{"formula": "SrLa₅Ga₅HfO₁₈", "sg": "P3", "xc": "DFT-r2SCAN", "electronic dielectric permittivity εel (r2SCAN meta-GGA)": 4.54}
{"formula": "PbY₂SnTa₂O₁₂", "sg": "P2/c", "xc": "DFT-r2SCAN", "electronic dielectric permittivity εel (r2SCAN meta-GGA)": 4.69}